Relaxed structures from a DFT study of interstitial N inside the layer in free-standing monolayer InSe

They can include metastable forms and reference structures, such as a clean host or a free molecule. Learned potentials proposed many of the starting structures, and made any amorphous part.

A slab (In72NSe72, charge +2, net moment 1 μB), relaxed in r2SCAN+rVV10:
145
Lattice="24.0428 0 0 -12.0214 20.8217 0 0 0 21" pbc="T T F"
Se 0.196 2.428 7.365
Se -9.771 19.53 7.432
Se -7.951 16.115 7.498
Se 11.973 16.146 7.483
Se -5.918 19.648 7.494
Se 8.034 2.321 7.633
Se 4.017 2.408 7.636
Se -5.982 12.648 7.636
Se 9.997 12.718 7.628
Se 14.035 12.708 7.62
Se -3.979 16.152 7.617
Se 7.994 16.19 7.642
Se -1.969 19.664 7.629
Se 12.049 2.308 7.658
Se 19.997 2.275 7.658
Se 6.019 5.812 7.656
Se 10.024 5.786 7.701
Se 14.051 5.773 7.717
Se 18.055 5.751 7.737
Se -3.969 9.141 7.73
Se -0.012 9.15 7.74
Se 3.998 9.228 7.691
Se 16.058 9.225 7.696
Se 8.005 9.263 7.668
Se 12.028 9.258 7.695
Se -1.998 12.645 7.717
Se 2.001 12.666 7.73
Se 6.004 12.707 7.651
Se 0.011 16.168 7.715
Se 4.012 16.178 7.709
Se 9.878 19.635 7.729
Se 2.014 19.668 7.674
Se 6 19.653 7.678
Se 16.077 2.315 7.754
Se 2.012 5.728 7.8
In -11.92 20.771 7.845
Se -1.971 5.534 8.087
In 14.039 17.186 8.729
In 4.178 0.054 8.778
In -6.006 17.348 8.81
In 12.029 0.001 8.945
In 22.173 3.018 8.911
In 10.04 3.449 8.929
In 6.06 3.505 8.922
In 12.036 6.94 8.944
In 8.011 6.958 8.945
In 10.004 10.425 8.929
In 14.053 10.415 8.929
In -7.979 13.848 8.874
In -4.017 13.85 8.918
In 8.001 13.871 8.922
In 12.018 13.867 8.866
In 10.048 17.232 8.913
In -2.02 17.358 8.907
In -3.982 20.814 8.883
In 14.032 3.45 8.973
In 4.041 6.935 8.994
In 16.051 6.928 8.992
In -1.998 10.334 9.009
In 1.992 10.339 8.99
In -5.969 10.363 8.968
In 5.998 10.408 8.953
In -0.008 13.841 8.952
In 4.02 13.85 8.952
In 2.013 17.364 8.95
In 6.019 17.353 8.964
In 4.004 20.802 8.987
In 19.889 0.072 9.072
In 2.049 3.422 9.092
In 18.072 3.47 9.051
In 0.05 6.893 9.109
In 20.011 6.874 9.088
N 22.456 2.083 10.734
In 4.044 0.096 11.536
In 13.936 17.366 11.483
In -6.056 17.39 11.597
In 7.97 0.006 11.675
In 11.988 0.007 11.73
In 23.645 0.632 11.749
In 6.037 3.511 11.707
In 10.02 3.452 11.717
In 8.008 6.968 11.733
In 12.023 6.956 11.738
In 6.008 10.436 11.739
In 10.006 10.453 11.716
In 14.038 10.453 11.716
In -8.037 13.944 11.663
In -4.049 13.894 11.702
In -0.021 13.869 11.746
In 4.024 13.877 11.739
In 8.011 13.915 11.71
In 12.01 13.931 11.662
In -2.054 17.378 11.695
In 1.995 17.378 11.742
In 6.014 17.391 11.749
In 10.019 17.387 11.684
In 19.938 0.119 11.839
In 14.002 3.461 11.756
In 4.042 6.962 11.776
In 16.026 6.958 11.781
In -6.01 10.437 11.757
In -2.016 10.383 11.798
In 1.999 10.38 11.781
In 3.979 20.813 11.774
In 1.938 3.458 11.93
In 18.036 3.496 11.852
In 0.051 6.963 11.869
In 19.963 6.964 11.852
Se -10.305 19.906 12.268
In 22.1 3.316 12.43
Se 14.012 12.788 12.944
Se -4.084 16.231 12.925
Se -0.042 16.21 12.947
Se -8.108 16.318 12.858
Se 12.043 16.261 12.927
Se -6.102 19.678 12.905
Se 9.995 19.737 12.897
Se 4.065 2.294 12.968
Se 8.008 2.303 12.972
Se 11.999 2.307 13.025
Se 15.994 2.312 13.037
Se 6.042 5.79 13.033
Se 10.014 5.782 12.966
Se 14.007 5.789 13.009
Se 4.03 9.275 13.05
Se 8.023 9.283 13
Se 12.021 9.291 12.96
Se 16.014 9.291 13.017
Se -2.046 12.742 12.99
Se 2.002 12.729 12.989
Se 6.033 12.749 13.017
Se -6.063 12.782 12.985
Se 10.032 12.775 12.969
Se 4.001 16.199 12.983
Se 8.04 16.234 12.986
Se -2.062 19.677 12.976
Se 1.953 19.671 13.029
Se -2.019 5.822 13.08
Se 2.07 5.811 13.105
Se 17.979 5.803 13.132
Se -4.035 9.289 13.098
Se -0.004 9.284 13.115
Se 5.953 19.657 13.08
Se 19.858 2.29 13.341
Se 0.22 2.384 13.635

A slab (In72NSe72, charge +2, net moment 1 μB), relaxed in r2SCAN+rVV10:
145
Lattice="24.0428 0 0 -12.0214 20.8217 0 0 0 21" pbc="T T F"
Se 0.234 2.447 7.365
Se 8.033 2.317 7.819
Se 12.038 2.31 7.804
Se 16.047 2.299 7.832
Se 4.055 2.368 7.817
Se 2.075 5.796 7.818
Se 6.05 5.806 7.809
Se 10.043 5.78 7.85
Se 14.05 5.771 7.833
Se 18.029 5.764 7.766
Se -3.988 9.201 7.805
Se -0.004 9.224 7.784
Se 16.05 9.246 7.828
Se 4.018 9.267 7.819
Se -6.029 12.713 7.827
Se 1.999 12.697 7.831
Se 6.014 12.742 7.805
Se 14.029 12.747 7.828
Se 10.02 12.752 7.836
Se -8.05 16.238 7.805
Se 3.991 16.173 7.828
Se 8.011 16.22 7.831
Se 12.003 16.202 7.765
Se 5.941 19.625 7.77
Se -6.038 19.677 7.786
Se -2.029 19.676 7.836
Se 1.976 19.663 7.83
Se 20.005 2.249 7.865
Se 8.024 9.276 7.853
Se 12.046 9.267 7.862
Se -2.021 12.689 7.861
Se -4.046 16.197 7.864
Se -0.02 16.183 7.873
Se 9.946 19.67 7.866
Se -1.963 5.609 8.167
Se -10.149 19.788 8.169
In 23.812 0.374 8.87
In 22.248 3.084 8.869
In 7.979 0.008 9.097
In 12.004 0.011 9.101
In 4.084 0.091 9.121
In 10.043 3.45 9.099
In 2.021 3.479 9.078
In 6.06 3.507 9.102
In 14.034 3.451 9.1
In 18.015 3.501 9.109
In 12.054 6.935 9.095
In 16.055 6.93 9.096
In 19.964 6.916 9.119
In 0.116 6.962 9.12
In 4.064 6.964 9.101
In 8.038 6.951 9.095
In -5.981 10.391 9.097
In -1.996 10.351 9.099
In 1.991 10.379 9.096
In 6.004 10.443 9.097
In 10.032 10.441 9.094
In 14.066 10.434 9.098
In -0.002 13.847 9.097
In -8.016 13.917 9.097
In -4.033 13.864 9.099
In 4.004 13.861 9.099
In 8.001 13.9 9.099
In 12.027 13.911 9.095
In 5.984 17.346 9.101
In 10.036 17.321 9.109
In 13.968 17.3 9.12
In -6.06 17.388 9.1
In -2.033 17.366 9.097
In 2.007 17.353 9.099
In 3.99 20.803 9.102
In 7.892 20.752 9.123
N 22.847 1.625 10.501
In 7.979 0.008 11.891
In 12.004 0.011 11.886
In 4.084 0.09 11.874
In 10.043 3.45 11.885
In 2.021 3.48 11.918
In 6.061 3.507 11.886
In 14.033 3.451 11.887
In 18.014 3.501 11.887
In 12.054 6.935 11.886
In 16.055 6.93 11.891
In 19.963 6.917 11.875
In 0.116 6.962 11.873
In 4.065 6.964 11.886
In 8.038 6.951 11.885
In -5.981 10.391 11.889
In -1.997 10.351 11.889
In 1.992 10.379 11.89
In 6.004 10.443 11.884
In 10.032 10.44 11.885
In 14.066 10.434 11.883
In -0.002 13.847 11.888
In -8.016 13.916 11.89
In -4.033 13.864 11.886
In 4.004 13.861 11.885
In 8 13.899 11.886
In 12.027 13.91 11.89
In 5.984 17.346 11.891
In 10.036 17.321 11.887
In 13.969 17.3 11.875
In -6.059 17.388 11.89
In -2.032 17.365 11.889
In 2.006 17.353 11.889
In 3.99 20.803 11.891
In 7.892 20.751 11.876
In 23.813 0.374 12.132
In 22.248 3.084 12.133
Se -1.963 5.61 12.828
Se -10.147 19.787 12.828
Se 20.003 2.249 13.134
Se 10.043 5.781 13.132
Se 8.025 9.276 13.127
Se 12.045 9.267 13.118
Se -2.02 12.69 13.125
Se 10.019 12.75 13.147
Se -4.045 16.196 13.123
Se -0.02 16.182 13.112
Se 9.946 19.669 13.133
Se 8.034 2.318 13.168
Se 12.037 2.31 13.182
Se 16.045 2.3 13.16
Se 4.057 2.369 13.176
Se 2.077 5.799 13.174
Se 6.052 5.807 13.176
Se 14.048 5.772 13.151
Se 18.026 5.766 13.226
Se -3.988 9.204 13.185
Se -0.003 9.226 13.204
Se 16.049 9.247 13.157
Se 4.019 9.269 13.166
Se -6.029 12.714 13.159
Se 1.999 12.698 13.154
Se 6.014 12.74 13.179
Se 14.029 12.745 13.157
Se -8.048 16.235 13.186
Se 3.99 16.171 13.16
Se 8.01 16.216 13.16
Se 12.003 16.199 13.227
Se 5.939 19.624 13.224
Se -6.036 19.677 13.205
Se -2.028 19.675 13.151
Se 1.974 19.662 13.159
Se 0.236 2.449 13.635

A slab (In72NSe72, charge +1), relaxed in r2SCAN+rVV10:
145
Lattice="24.0428 0 0 -12.0214 20.8217 0 0 0 21" pbc="T T F"
Se 0.003 2.511 7.534
Se -2.039 5.923 7.535
Se 19.942 2.273 7.589
Se 2.051 5.899 7.561
Se 4.062 2.261 7.676
Se 8.026 2.306 7.745
Se 12.011 2.311 7.745
Se 15.994 2.306 7.723
Se 6.026 5.787 7.725
Se 10.023 5.785 7.74
Se 14.013 5.788 7.732
Se 18.013 5.799 7.7
Se -4.032 9.316 7.691
Se 0.004 9.322 7.675
Se 4.037 9.311 7.703
Se 8.029 9.271 7.745
Se 16.015 9.276 7.739
Se -2.013 12.768 7.732
Se 2.015 12.766 7.733
Se 12.022 9.266 7.759
Se 10.033 12.747 7.796
Se 14.016 12.747 7.796
Se -6.03 12.765 7.763
Se 6.035 12.766 7.761
Se -4.028 16.217 7.782
Se -0.003 16.215 7.756
Se 4.024 16.214 7.772
Se 8.057 16.241 7.829
Se -6.035 19.666 7.815
Se -2.013 19.667 7.763
Se 1.996 19.665 7.752
Se 6.011 19.659 7.775
Se -8.057 16.243 7.863
Se 12.032 16.227 7.884
Se -10.072 19.702 7.924
Se 10.069 19.72 7.937
In 21.924 3.587 8.701
In 2.084 3.584 8.789
In 0.008 0.329 8.926
In -4.02 6.993 8.932
In 0.008 6.972 8.86
In 8.018 0.007 9.047
In 12.015 0.004 9.03
In 16.01 0.007 9.023
In 19.993 0.055 9.026
In 6.021 3.471 8.994
In 10.019 3.476 9.024
In 14.007 3.478 9.013
In 18.006 3.477 8.954
In 12.019 6.945 9.022
In 4.022 6.991 8.952
In 8.025 6.95 9.01
In 16.014 6.953 8.996
In -6.025 10.436 9.011
In -2.012 10.442 8.972
In 2.016 10.442 8.978
In 6.031 10.439 9.015
In 10.023 10.414 9.045
In 14.021 10.414 9.043
In -4.011 13.897 9.04
In 0.001 13.898 9.018
In 4.014 13.896 9.036
In -2.005 17.359 9.044
In 2.002 17.359 9.037
In 4.01 0.028 9.096
In 8.027 13.897 9.066
In 12.025 13.874 9.103
In 16.021 13.889 9.073
In -6.006 17.361 9.099
In 6.01 17.357 9.073
In -10.034 17.376 9.186
In 10.035 17.362 9.156
N 0.441 0.724 10.944
In 21.818 3.549 11.459
In 2.206 3.608 11.554
In 0.012 6.932 11.649
In 18.008 3.464 11.748
In -3.992 6.936 11.722
In 4.014 6.961 11.743
In 12.022 -0.001 11.816
In 16.015 -0.002 11.809
In 20.001 0.029 11.809
In 6.024 3.458 11.786
In 10.019 3.471 11.81
In 14.015 3.471 11.798
In 8.02 6.935 11.795
In 12.023 6.931 11.809
In 16.026 6.935 11.78
In -2 10.407 11.755
In 2.007 10.409 11.762
In 6.011 10.399 11.8
In 10.019 10.387 11.831
In 14.03 10.384 11.83
In 18.048 10.379 11.796
In -3.993 13.868 11.826
In 0.003 13.877 11.803
In 4.002 13.872 11.822
In -1.993 17.347 11.83
In 2 17.348 11.822
In -3.994 20.819 11.832
In 7.997 13.828 11.851
In 12.028 13.827 11.888
In 16.063 13.805 11.855
In 9.974 17.212 11.933
In -5.979 17.339 11.882
In 5.996 17.336 11.856
In -8.028 20.818 11.875
In 14.099 17.212 11.971
Se 0.012 2.166 12.128
In 12.107 20.225 12.521
Se -1.957 5.706 12.926
Se 20.073 2.361 13.021
Se 1.983 5.784 12.988
Se 5.99 5.781 13.038
Se 18.061 5.775 13.013
Se -3.976 9.212 13.042
Se 0 9.203 12.99
Se 8.008 2.32 13.092
Se 12.022 2.315 13.087
Se 16.037 2.321 13.065
Se 3.955 2.353 13.056
Se 10.014 5.781 13.085
Se 14.037 5.779 13.076
Se 3.995 9.242 13.053
Se 8.002 9.236 13.088
Se 12.024 9.233 13.102
Se 16.048 9.229 13.082
Se -5.968 12.666 13.111
Se -1.986 12.693 13.075
Se 1.996 12.7 13.075
Se 5.986 12.69 13.109
Se 10.005 12.689 13.136
Se 14.044 12.682 13.141
Se -3.974 16.172 13.127
Se 0.007 16.181 13.098
Se 3.992 16.183 13.113
Se -5.991 19.672 13.132
Se -1.993 19.663 13.106
Se 2.006 19.665 13.096
Se 6.009 19.676 13.102
Se -7.927 16.091 13.185
Se 7.953 16.123 13.174
Se 12.023 16.14 13.211
Se 9.811 19.528 13.301
Se -9.733 19.446 13.466

A slab (In72NSe72, charge +1), relaxed in r2SCAN+rVV10:
145
Lattice="24.0428 0 0 -12.0214 20.8217 0 0 0 21" pbc="T T F"
Se 0.23 2.45 7.365
Se 8.035 2.318 7.837
Se 12.029 2.309 7.827
Se 16.036 2.298 7.846
Se 4.056 2.371 7.828
Se 2.074 5.803 7.827
Se 6.058 5.815 7.813
Se 10.041 5.792 7.83
Se 14.033 5.78 7.834
Se 18.019 5.769 7.776
Se -3.989 9.212 7.817
Se -0.009 9.236 7.793
Se 4.019 9.275 7.837
Se 8.03 9.275 7.83
Se 12.034 9.265 7.83
Se 16.037 9.25 7.842
Se -6.023 12.722 7.84
Se -2.02 12.703 7.839
Se 1.984 12.709 7.834
Se 6.008 12.739 7.826
Se 10.015 12.738 7.834
Se 14.023 12.74 7.842
Se -8.045 16.237 7.817
Se -4.038 16.197 7.84
Se -0.029 16.182 7.83
Se 3.975 16.174 7.836
Se 8.002 16.215 7.847
Se 11.999 16.196 7.777
Se 5.931 19.623 7.779
Se -6.035 19.672 7.795
Se -2.03 19.662 7.835
Se 1.966 19.653 7.836
Se 19.999 2.251 7.875
Se 9.942 19.67 7.872
Se -1.966 5.614 8.174
Se -10.151 19.788 8.176
In 23.81 0.374 8.87
In 22.245 3.089 8.871
In 7.991 0 9.105
In 11.992 0 9.111
In 4.089 0.087 9.125
In 2.02 3.484 9.079
In 6.065 3.52 9.109
In 10.04 3.48 9.109
In 14.022 3.467 9.11
In 18.003 3.505 9.114
In 16.034 6.933 9.105
In 19.956 6.926 9.123
In 0.113 6.975 9.124
In 4.074 6.968 9.108
In 8.052 6.966 9.108
In 12.036 6.952 9.109
In -5.991 10.398 9.105
In -1.999 10.385 9.106
In 1.989 10.397 9.104
In 6.028 10.431 9.108
In 10.032 10.422 9.109
In 14.032 10.419 9.11
In -8.019 13.91 9.105
In -4.017 13.88 9.11
In -0.017 13.871 9.109
In 3.99 13.862 9.11
In 8.007 13.886 9.109
In 12.014 13.894 9.105
In -2.025 17.347 9.11
In 1.971 17.336 9.11
In 5.966 17.339 9.109
In 10.031 17.316 9.114
In 13.97 17.295 9.124
In -6.035 17.374 9.107
In 7.883 20.749 9.126
In 3.971 20.795 9.109
N 22.849 1.628 10.501
In 7.991 0 11.898
In 11.992 0 11.896
In 4.09 0.087 11.876
In 2.02 3.484 11.919
In 6.065 3.52 11.892
In 10.04 3.48 11.895
In 14.022 3.467 11.896
In 18.004 3.505 11.891
In 16.034 6.933 11.898
In 19.957 6.926 11.877
In 0.113 6.974 11.875
In 4.074 6.968 11.891
In 8.051 6.966 11.894
In 12.036 6.952 11.895
In -5.991 10.398 11.897
In -1.999 10.384 11.894
In 1.989 10.397 11.897
In 6.027 10.431 11.894
In 10.032 10.422 11.894
In 14.032 10.419 11.893
In -8.019 13.91 11.897
In -4.017 13.879 11.893
In -0.017 13.87 11.894
In 3.99 13.861 11.894
In 8.007 13.886 11.896
In 12.014 13.895 11.899
In -2.025 17.347 11.895
In 1.971 17.336 11.897
In 5.966 17.339 11.898
In 10.031 17.316 11.89
In 13.97 17.295 11.878
In -6.035 17.374 11.896
In 7.882 20.748 11.879
In 3.971 20.795 11.898
In 23.812 0.374 12.13
In 22.243 3.087 12.131
Se -1.966 5.613 12.825
Se -10.15 19.788 12.826
Se 19.999 2.251 13.13
Se 9.944 19.671 13.13
Se 8.034 2.319 13.165
Se 12.029 2.31 13.179
Se 16.037 2.299 13.16
Se 4.055 2.371 13.172
Se 2.074 5.803 13.172
Se 6.057 5.815 13.187
Se 10.04 5.792 13.173
Se 14.033 5.781 13.17
Se 18.02 5.77 13.226
Se -3.989 9.212 13.183
Se -0.009 9.235 13.206
Se 4.018 9.274 13.164
Se 8.029 9.274 13.173
Se 12.034 9.265 13.173
Se 16.038 9.251 13.161
Se -6.023 12.721 13.162
Se -2.021 12.701 13.163
Se 1.984 12.707 13.169
Se 6.008 12.738 13.178
Se 10.016 12.738 13.17
Se 14.024 12.74 13.161
Se -8.045 16.237 13.185
Se -4.039 16.197 13.163
Se -0.03 16.181 13.175
Se 3.975 16.172 13.171
Se 8.003 16.215 13.159
Se 12 16.196 13.226
Se 5.932 19.623 13.228
Se -6.036 19.673 13.207
Se -2.031 19.662 13.17
Se 1.966 19.653 13.171
Se 0.231 2.45 13.635

A slab (In72NSe72, charge +1), relaxed in r2SCAN+rVV10:
145
Lattice="24.0428 0 0 -12.0214 20.8217 0 0 0 21" pbc="T T F"
Se 0.166 2.459 7.368
Se 9.911 19.518 7.667
Se 4.065 2.347 7.9
Se -7.993 16.147 7.909
Se 12.01 16.124 7.872
Se -9.993 19.624 7.928
Se -5.981 19.635 7.882
Se 5.957 19.605 7.915
Se 8.046 2.308 7.957
Se 12.05 2.301 7.987
Se 16.068 2.301 8.012
Se 2.018 5.838 8.027
Se 6.038 5.805 7.963
Se 10.046 5.776 7.988
Se 14.067 5.767 8.029
Se 8.019 9.248 7.989
Se 12.044 9.232 7.994
Se 3.999 9.253 8.024
Se -5.984 12.65 8.019
Se 1.975 12.669 8.023
Se 5.995 12.699 7.975
Se 10.013 12.688 7.955
Se 14.043 12.681 7.974
Se -4.002 16.147 7.977
Se -0.016 16.15 7.992
Se 3.971 16.143 7.967
Se 7.99 16.153 7.966
Se -1.998 19.641 7.968
Se 1.992 19.641 7.984
Se 20.086 2.248 8.111
Se 18.094 5.763 8.066
Se -3.948 9.11 8.139
Se -0.036 9.167 8.09
Se 16.067 9.208 8.05
Se -2.009 12.644 8.059
In 23.942 0.122 8.583
Se -1.941 5.405 8.742
In 4.066 0.017 9.132
In 1.962 3.416 9.067
In 10.038 17.325 9.147
In 14.009 17.261 9.15
In 6.054 3.489 9.22
In 8.01 13.84 9.239
In 12.02 13.842 9.216
In 16.042 13.854 9.239
In -6.015 17.338 9.201
In 5.973 17.312 9.222
In 8.043 20.658 9.151
In -4.011 20.804 9.216
In 4.009 20.782 9.246
In 22.386 2.798 9.258
In 14.042 3.444 9.284
In 18.05 3.446 9.308
In 10.041 3.459 9.255
In 4.062 6.942 9.286
In 8.043 6.938 9.261
In 12.042 6.927 9.278
In 16.056 6.904 9.332
In -5.976 10.356 9.331
In 1.989 10.372 9.318
In 6.021 10.405 9.275
In 10.032 10.392 9.258
In 14.04 10.385 9.279
In 3.994 13.844 9.264
In -4.007 13.854 9.292
In -0.011 13.854 9.299
In -2.012 17.33 9.253
In 1.987 17.321 9.255
In -0.007 20.804 9.257
In -1.993 10.366 9.393
In 0.103 6.924 9.455
In 19.996 6.854 9.508
N 23.076 1.06 10.279
In 4.005 0.052 11.892
In 1.99 3.53 11.903
In 13.956 17.348 11.913
In 10.034 17.366 11.946
In 7.995 20.64 11.917
In 6.032 3.501 12.001
In 10.014 3.464 12.041
In 8.037 6.946 12.047
In 10.025 10.411 12.044
In 4.01 13.883 12.049
In 8.016 13.87 12.02
In 12.007 13.878 12.004
In 15.999 13.927 12.028
In 1.985 17.344 12.041
In 5.978 17.342 12.009
In -6.048 17.378 11.988
In -2.028 17.355 12.038
In -4.048 20.818 12.006
In -0.029 20.814 12.041
In 3.985 20.804 12.031
In 23.724 0.33 12.099
In 14.001 3.457 12.071
In 17.93 3.55 12.077
In 12.018 6.94 12.063
In 16.005 6.943 12.126
In 4.07 6.966 12.07
In 2.013 10.439 12.109
In 6.028 10.425 12.061
In 14.016 10.417 12.063
In -6.031 10.453 12.119
In -4.028 13.903 12.075
In -0.01 13.893 12.084
In 0.138 7.065 12.21
In -2.004 10.431 12.18
In 19.892 7.035 12.259
Se -10.211 19.807 12.913
In -1.994 3.576 13.109
Se 19.943 2.202 13.24
Se 3.967 2.342 13.191
Se 8.033 16.221 13.234
Se 7.992 2.304 13.291
Se 12 2.297 13.333
Se 16.01 2.285 13.346
Se 6.047 5.777 13.336
Se 10.02 5.771 13.329
Se 8.027 9.256 13.328
Se 12.018 9.255 13.337
Se 6.021 12.741 13.329
Se 10.021 12.733 13.307
Se -6.057 12.785 13.348
Se 14.009 12.75 13.304
Se -4.06 16.237 13.306
Se -0.024 16.216 13.333
Se 3.999 16.198 13.318
Se 12.002 16.212 13.257
Se -8.084 16.275 13.259
Se 9.96 19.639 13.334
Se -6.096 19.694 13.259
Se -2.051 19.672 13.302
Se 1.982 19.661 13.311
Se 5.987 19.653 13.311
Se 2.092 5.744 13.355
Se 14 5.765 13.36
Se 4.029 9.267 13.355
Se 16.01 9.267 13.372
Se -2.024 12.773 13.384
Se 2.011 12.756 13.358
Se 17.962 5.761 13.507
Se -1.998 6.054 13.539
Se -4.043 9.346 13.488
Se 0.029 9.342 13.495
Se 0.195 2.428 13.632

A slab (In72NSe72, net moment 1 μB), relaxed in r2SCAN+rVV10:
145
Lattice="24.0428 0 0 -12.0214 20.8217 0 0 0 21" pbc="T T F"
Se 0.09 2.462 7.494
Se 16.027 2.299 7.747
Se 18.02 5.78 7.691
Se -2.001 5.897 7.711
Se -4.024 9.311 7.708
Se 0.011 9.311 7.7
Se 5.971 19.644 7.745
Se 9.94 19.61 7.682
Se 4.002 2.337 7.845
Se 8.007 2.316 7.806
Se 12.018 2.311 7.776
Se 20.045 2.259 7.801
Se 2.041 5.782 7.79
Se 6.034 5.789 7.774
Se 10.027 5.782 7.781
Se 14.024 5.779 7.76
Se 4.017 9.271 7.765
Se 8.024 9.26 7.785
Se 12.027 9.258 7.781
Se 16.026 9.264 7.765
Se 2.001 12.744 7.771
Se 6.014 12.735 7.779
Se 10.022 12.729 7.796
Se 14.017 12.743 7.808
Se -6.043 12.769 7.785
Se -2.022 12.759 7.764
Se -4.05 16.227 7.806
Se -0.024 16.21 7.779
Se 3.993 16.191 7.778
Se 8.026 16.207 7.845
Se 12.005 16.205 7.835
Se -8.07 16.258 7.837
Se -6.077 19.689 7.83
Se -2.042 19.675 7.797
Se 1.978 19.663 7.779
Se -10.175 19.775 8.092
In -1.929 3.535 8.807
In 23.742 0.285 8.893
In 14.035 3.463 9.036
In 18.025 3.484 9.003
In 12.033 6.939 9.05
In 16.04 6.933 9.016
In 0.042 7.017 8.995
In 4.04 6.962 9.046
In 19.984 6.995 8.974
In -6.015 10.437 9.031
In -2.005 10.425 9.003
In 2.003 10.426 9.032
In -0.01 13.893 9.046
In 3.997 20.813 9.042
In 7.981 0.006 9.085
In 12.002 0.001 9.057
In 1.963 3.476 9.088
In 6.023 3.498 9.085
In 10.026 3.471 9.062
In 8.03 6.946 9.059
In 6.017 10.421 9.052
In 10.027 10.411 9.064
In 14.03 10.413 9.057
In -8.035 13.92 9.083
In -4.023 13.901 9.057
In 4.005 13.884 9.058
In 8.013 13.872 9.075
In 12.01 13.881 9.094
In -6.043 17.378 9.106
In -2.024 17.361 9.068
In 1.99 17.351 9.054
In 5.982 17.358 9.065
In 10.023 17.39 9.115
In 7.992 20.733 9.07
In 3.997 0.058 9.159
In 13.965 17.355 9.16
N 22.928 0.851 10.74
In 22.323 2.918 11.574
In -3.976 6.884 11.745
In 18.092 3.447 11.778
In 10.045 3.468 11.847
In 14.065 3.454 11.822
In 0.007 6.929 11.766
In 8.036 6.942 11.844
In 12.048 6.93 11.834
In 16.068 6.91 11.804
In 4.042 6.954 11.825
In -5.983 10.381 11.817
In -1.997 10.391 11.791
In 1.991 10.39 11.82
In 6.015 10.411 11.837
In 10.031 10.399 11.849
In 14.045 10.392 11.841
In -4.009 13.875 11.84
In -0.006 13.875 11.83
In 4 13.866 11.842
In 1.997 17.343 11.84
In 8.087 20.709 11.835
In 0.004 20.817 11.84
In 4.03 20.802 11.828
In 4.044 0.04 11.925
In 8.011 -0.001 11.873
In 1.975 3.445 11.914
In 6.039 3.494 11.868
In -8.008 13.875 11.871
In 8.01 13.853 11.855
In 12.019 13.856 11.879
In -2.009 17.349 11.852
In 5.986 17.347 11.851
In 14.004 17.296 11.927
In -6.02 17.357 11.892
In 10.032 17.351 11.914
In 23.919 0.122 12.458
Se -1.971 5.534 12.74
Se 20.146 2.267 12.943
Se 8.039 2.321 13.134
Se 12.057 2.312 13.11
Se 16.087 2.307 13.08
Se 2.021 5.819 13.067
Se 6.032 5.807 13.134
Se 10.042 5.784 13.116
Se 14.061 5.771 13.091
Se 18.079 5.752 13.065
Se -3.975 9.19 13.058
Se -0.016 9.222 13.083
Se 12.04 9.24 13.117
Se 16.058 9.221 13.088
Se 4.005 9.262 13.104
Se 8.02 9.254 13.116
Se -5.998 12.691 13.112
Se -2.006 12.696 13.09
Se 1.989 12.702 13.1
Se 6 12.713 13.127
Se 10.013 12.701 13.142
Se 14.036 12.699 13.134
Se -4.006 16.182 13.133
Se -0.006 16.183 13.116
Se 3.988 16.174 13.122
Se 7.994 16.17 13.11
Se 5.999 19.644 13.129
Se -1.997 19.663 13.128
Se 2.009 19.662 13.104
Se 4.037 2.36 13.167
Se 12.004 16.149 13.198
Se -8.006 16.178 13.182
Se -10.001 19.652 13.154
Se -5.998 19.663 13.189
Se 9.89 19.533 13.396
Se 0.078 2.519 13.506
